Compound & Symmetry & System & Method & Remark & Result \\
\hline
the aqueous equilibrium [Pb(C4H4O6)(H2O)] ⇌ [Pb(C4H3O6)(H2O)]⁻ + H⁺ & - & ligand, in any protonation state: L-tartrate & ωB97M-V/C-PCM//B3LYP-D4 with no outer waters and a literature proton hydration energy & the same calculation in ωB97M-V/SMD missed its lab check & dissociation constant (pKa, 25 °C) 6.9 \\
cubic Y2O3 & Ia-3 & Sb on Y's site, on the Y site with 6 O neighbours at a mean 2.28 Å, net spin 0 μB at charge -2 and 1 μB at charge -3 & DD-r2SCAN & a lower electronic state was found; it has rearranged away from the named sites; one charge is never the lowest (negative U); one vibration describes it poorly; from an extrapolated curve; such values missed their lab check & Huang–Rhys factor in charge state -3, starting from the geometry of charge state -2 98 \\
H interstitial near the interface of pseudomorphic In$_{0.5}$Ga$_{0.5}$P with GaAs(001) & - & 5.3 Å into the In0.5Ga0.5P from interface 1, bonded to 1 P at charge +1, bonded to 1 Ga at charge -1, Fermi level at the VBM of GaAs, against H2 molecules & hybrid DFT (HSE06) & one site in one model; its depth differs with its charge; not checked against measurements & E$_f$ (q = +1) 0.64 eV; E$_f$ (q = -1) 2.35 eV \\
barium zirconate (BaZrO$_3$) & Pm$\bar{3}$m, No. 221 & brittle cleavage parallel to the (110) crystallographic plane, cubic perovskite, symmetric cleavage that splits one layer's atoms between the two halves, both faces O-terminated & DFT (r2SCAN) & this cut was chosen for its relaxed work, and a flat one may break fewer bonds; on a k-mesh that may miss the band edges & calculated band-gap energy at an unrelaxed cleavage opening of 1.4 Å 2.40 eV; calculated band-gap energy at an unrelaxed cleavage opening of 1.9 Å 2.17 eV; calculated band-gap energy at an unrelaxed cleavage opening of 2.6 Å 2.03 eV; calculated band-gap energy at an unrelaxed cleavage opening of 3.6 Å 1.96 eV \\
alpha-quartz silica & - & interstitial Cu atom neighboring a C dopant on an O site, net spin moment: 1 μB for charge 0, 0 μB for charge -1, metastable defect configuration for charge -1 & hybrid DFT (HSE06) & - & ε(0/-1) − E$_v$ 5.55 eV; E$_c$ − ε(0/-1) 2.27 eV \\
amorphous-phase HfOF$_2$ & - & ligand transfer F* + AlCl(CH3)2 → Cl* + AlF(CH3)2, which hands Cl to a top Hf atom (originally bonded to 6 F), 1.39 nm² surface cell & transition-state theory on HSE06-D3(BJ)//r2SCAN+rVV10 & r2SCAN+rVV10 missed its lab check on barriers; a lower path may exist; one site of one small amorphous model; the barrier may be largely the molecule's release from another site; the products lie above the transition state & log10 k$_{ads}$→TS (s⁻¹) at 150 °C, adsorbed state as reactant -0.8; log10 k$_{ads}$→TS (s⁻¹) at 250 °C, adsorbed state as reactant 1.5; log10 k$_{ads}$→TS (s⁻¹) at 350 °C, adsorbed state as reactant 3.2 \\
short-circuited Pt(111)/wurtzite Al$_{0.67}$Sc$_{0.33}$N(0001)/Pt(111) capacitor & - & 8 cation planes thick, ordered alloy with zigzag chains of the rarer cation, fcc Pt strained to fit the film, single domain, with In in place of all the outermost cations at its top interface, polarized toward the top interface & LDA on r2SCAN+rVV10 geometries & not checked against measurements; a band edge is near the Fermi level in r2SCAN+rVV10, so carriers may spill into the film & top-interface CBO shift from the stoichiometric-interface value 1.01 eV \\
4H-silicon carbide & - & interstitial F atom neighboring a Cl dopant on a C site, 4H polytype, charge -1, spin 1/2, on the hexagonal site of C, about C1 symmetry, nucleus: F with 1 Si at 1.77 Å, part of the defect, 2.84 Å from the atom with the most spin & PBEsol on HSE06 geometries & in a test radical the isotropic part was over 25% off the all-electron value & ¹⁹F isotropic hfc constant -1.66 MHz; ¹⁹F axial hyperfine parameter (A∥ − a$_{iso}$)/2 1.04 MHz \\
defective SrZrO$_3$ in the perovskite structure with 1 Sr vacancy and 2 Zr-site Ta per 8 f.u. & - & lowest-energy configuration found, zero stress, space group P1, pseudocubic axes a ≤ b ≤ c, single-domain response at 0 K and constant strain & DFT (PBEsol) & the same calculation in r2SCAN+rVV10 missed its lab check; the cell is polar, so this may be a frozen ferroelectric's response & lowest principal static k-value 39.6; principal static dielectric constant ε$_2$ (ε$_1$ ≤ ε$_2$ ≤ ε$_3$) 47.5; largest principal static dielectric constant 50.3 \\
Hf$_{0.5}$Zr$_{0.5}$O$_2$/SiO$_2$/(001) Si heterostructure & - & O atom (bonded to 1 Si at 1.65 Å, 1 Hf at 2.12 Å and 1 Zr at 2.43 Å; 4.7 Å from the defect's centre; 0.8 Å into the amorphous SiO2 from the SiO2/Hf0.5Zr0.5O2 interface nearest the channel's lower face) at interstitial H (charge +1; 1.2 Å into the amorphous SiO2 from the SiO2/Hf0.5Zr0.5O2 interface nearest the channel's lower face) in a stack & hybrid DFT (HSE06) & one small model of the interface & ground-state intrinsic atomic orbital (IAO) charge on the oxygen atom -0.88 e \\
a-In–Ga–Zn–O with cation ratio In:Ga:Zn = 5:1:3 & - & O atom (bonded to 1 In, 1 Ga and 2 Zn; 3.31 Å from the defect) at interstitial H (charge -1; as a hydroxyl; nearest metals Ga at 2.3 Å, Zn at 2.4 Å, In at 2.7 Å, Zn at 2.8 Å and In at 2.9 Å) & DFT (r2SCAN) & such values missed their lab check; a learned potential made the glass; it may ionize in a larger cell; metals trap two of the electrons, and in HSE06 such forms are almost never as stable as charge +1; includes a lasting rearrangement of the glass & nuclear quadrupole coupling constant C_Q of ¹⁷O 1.37 MHz; asymmetry parameter η of the electric field gradient tensor 0.71 \\
(010)-oriented β-Ga$_2$O$_3$ with a hydroxylated surface (terminal OH: 5.8 × 10¹⁴ cm⁻², bridging OH: 5.8 × 10¹⁴ cm⁻²) & - & N atom (in C6H18N3Ti; bonded to 2 C and Ti, and to Ga of the surface) of the adsorbed product of the step O-H* + Ti(NMe2)4 → O-Ti(NMe2)3* + HNMe2, coverage = 0.73/nm2 & r2SCAN ΔSCF on r2SCAN+rVV10 geometries & not checked against measurements; the product may have lower forms & N 1s binding energy shift relative to N bonded to 2 C and Ti in gas-phase TDMAT -0.02 eV; initial-state part of the N 1s shift (relative to N bonded to 2 C and Ti in gaseous Ti(NMe2)4) 0.94 eV; final-state (screening) part of the N 1s shift (relative to N bonded to 2 C and Ti in gaseous Ti(NMe2)4) -0.96 eV \\
step MoOCl$_4$* + H* -> MoOCl$_3$* + HCl* on Si-terminated tetragonal MoSi$_2$(112) at 7.3 H per nm² precoverage & - & surface cell area 1.24 nm² & optB88-vdW//rev-vdW-DF2 & the same calculation in rev-vdW-DF2 missed its lab check on clean surfaces' barriers; the layer rearranges into a higher form than its reference, and a lower one may exist; the surface itself rearranges; the barrier may be too low, as DFT didn't follow the whole path; DFT didn't follow the whole path; further bonds break past the saddle & E$_a$ relative to separately adsorbed reactants 1.95 eV \\
bare RuO2(110) & - & etch step *Ru + *OH + HCl(g) → *Ru-Cl + H2O(g) (HCl turning OH into H2O; once the site has reacted with 1 HCl), 1.18 nm² cell & RPBE//r2SCAN+rVV10 & not checked against measurements; a better way to the gas may need less; its electronic state is in doubt; r2SCAN+rVV10's magnetism here may be an artefact & product desorption energy 1.44 eV \\
boron nitride (BN) & - & B primary knock-on atom (PKA), h-BN structure, bonded to 3 N, 192-atom cell, 0 K, r2SCAN+rVV10 lattice parameters, PKA direction [-0.46 -0.54 1 -0.4] in four-index notation, 46° off-bond, 1.0 Å impact parameter on the N atom 1.0 Å ahead, individual trajectory, recoil energy 24.8 eV & r2SCAN molecular dynamics & - & kinetic energy of the primary knock-on atom at 2.14 fs 21.33 eV; kinetic energy of the primary knock-on atom at 3.22 fs 18.40 eV; kinetic energy of the primary knock-on atom at 4.95 fs 15.51 eV; kinetic energy of the primary knock-on atom at 6.88 fs 13.36 eV; kinetic energy of the primary knock-on atom at 10.43 fs 9.46 eV; kinetic energy of the primary knock-on atom at 15.55 fs 6.01 eV \\
prereaction complex for the ligand exchange ScBr$_3$(g) + SiCl$_4$(g) → ScBr$_2$Cl(g) + SiBrCl$_3$(g) & - & calculated as a singlet & ωB97X-D3(BJ) & - & d(Si–Br) for the bond formed by the reaction 4.00 Å; silicon-bromine bond order from Mayer analysis for the bond that the reaction forms 0.00 \\
clean, symmetrically dimerized (2×1) diamond(100) surface & - & reacted EtOH (split into C2H5O (on C) and H (on C)), coverage = 0.99/nm2 & r2SCAN on r2SCAN+rVV10 geometries & other products may be lower & ΔE$_{vac}$ relative to the adsorbate-free surface -0.65 eV \\
Si0.5Ge0.5(100)-(2×1), with one Cl on each dimer atom & - & etch step Cl(g) → Cl (on its neighbour Si), with the surface's Ge-Si parted (the first reaction of Cl• near the Ge-Si dimer bond of (*Si)2(*SiCl)GeCl), near the site: one Si atom starts bonded to Cl at 2.04, Ge at 2.38, Ge at 2.39, Ge at 2.46 Å, 1.22 nm² cell & RPBE//r2SCAN+rVV10 & not checked against measurements; a structure isn't fully relaxed; its electronic state is in doubt; one random arrangement of the alloy; without the halogen atom's spin-orbit coupling & reaction energy from the separated reactants to the product -1.13 eV \\
a-In–Ga–Zn–O with cation ratio In:Ga:Zn = 2:1:1 & - & O atom (bonded to 4 In; 3.56 Å from the defect) at an O vacancy holding one H (charge -1; as H on metal; the missing O was bonded to 1 In and 2 Ga; nearest metals Ga at 1.9 Å, Ga at 2.0 Å, In at 2.3 Å, In at 3.0 Å and Zn at 3.5 Å) & DFT (r2SCAN) & not checked against measurements; a learned potential made the glass; it may ionize in a larger cell; metals trap two of the electrons, and in HSE06 such forms are almost never as stable as charge +1; without the cell's charged background, about 0.2 eV higher per unit of positive charge; with the core hole its sign may differ & O 1s BE shift (initial state only) vs. mean O BE of the defect-free film 0.01 eV; O 1s BE shift (initial state only, same atom, defective minus pristine) -0.25 eV \\
amorphous gallium zinc oxide with an atomic Ga:Zn ratio of 1:2 & - & Zn atom (with a share of the trapped electrons; neighbours O at 1.94, 1.99 and 2.11 Å; nearest metal Ga at 2.40 Å; 1.74 Å from the defect) at an O vacancy with one H 3.8 Å away (charge -1; as H on metal; the missing O was bonded to 2 Ga and 1 Zn; the metals nearest to the vacant site are Zn at 1.7 Å, Ga at 1.8 Å, Zn at 2.1 Å, Zn at 2.4 Å and Zn at 2.8 Å) & r2SCAN ΔSCF & not checked against measurements; a learned potential made the glass; metals trap two of the electrons, and in HSE06 such forms are almost never as stable as charge +1; without the cell's charged background, about 0.2 eV higher per unit of positive charge & Zn 2p XPS binding energy shift vs. the mean over Zn atoms in the defect-free film -0.21 eV \\
clean NiAl(110) & - & F atom (bonded to Al of the surface) of reacted SF4 (split into S (on Al and Ni), 2 × F (on Al and Ni) and 2 × F (on Al)), coverage = 1.08/nm2 & PBEsol ΔSCF on r2SCAN+rVV10 geometries & not checked against measurements; other products may be lower & ΔE$_B$(F 1s) + Φ(adsorbate-free surface), relative to the average over 4 F bonded to S in gaseous SF$_4$ -4.94 eV \\
diamond cubic Si & Fd-3m & Se on Si's site next to Sn on Si's site, in its lowest form at each charge & DD-r2SCAN & - & defect relaxation volume for q = 0 14.9 Å^3; strain derivative of the formation energy in charge state 0 under tensile biaxial strain in the (001) plane -116 meV/%; minimum ∂E$_{form}$/∂ε over orientations, uniaxial tension along [110] with lateral relaxation, charge state 0 -72 meV/%; strain sensitivity of the defect formation energy under [110] uniaxial tensile stress, signed maximum over orientations (q = 0) -37 meV/% \\
amorphous In-Ga-Zn oxide (In:Ga:Zn = 1:2:1) & - & O atom (bonded to 1 In and 2 Ga; 2.96 Å from the defect) at an O vacancy holding one H (charge +1; as H on metal; the missing O was bonded to 1 In and 2 Ga; nearest metals Ga at 1.7 Å, In at 2.7 Å, Ga at 2.9 Å, Ga at 3.0 Å and Zn at 3.1 Å) & LAK on r2SCAN geometries & such values missed their lab check; a learned potential made the glass & nuclear quadrupole coupling constant C_Q of ¹⁷O 5.39 MHz \\
La on Hf's site near the interface of amorphous HfO2 on amorphous InGaZn4O7 & - & 0.8 Å into the amorphous HfO2 from interface 1, at a site bonded to 5 O & TASK & one site in one model; involves a charge at which the stack's own anions bond to each other; the same calculation in HSE06 missed its lab check & effective U for charge state 0 -0.84 eV \\